compound; space group; case; functional; ionisation energy [eV]
Pb4SnS5; I4/m; (110) surface, 19.7 Å film; HISS; 4.41